{"compound": "chlorinated monoclinic HfO2(-111), with 9.2 Cl per nm²", "system": "reaction HfI4* → Hf vacancy + HfI4(g) at a top Hf atom (originally bonded to 4 O and 3 Cl), 1.31 nm² cell", "method": "rev-vdW-DF2//r²SCAN+rVV10", "remark": "not checked against measurements; includes the strain of a crowded layer; may include a rearrangement of the surface", "etch product desorption energy [eV]": 1.22}